Computed values

fluorinated ($\bar{1}$11) surface of monoclinic ZrO$_{2}$ with 18.0 F atoms per nm², reaction ZrBr2* + F* + SiBr4(g) → ZrBr3* + SiFBr3(g) at a top Zr atom (originally bonded to 6 F; already out on the surface, 6.4 Å from its lattice site), rebuilt surface structure, A$_{cell}$ = 1.33 nm² by RPBE//r2SCAN+rVV10 (remark: not checked against measurements; the surface has many rebuilt forms, and lower ones may exist; the surface is metastable, as it has a lower form) -> ligand-uptake reaction energy -0.11 eV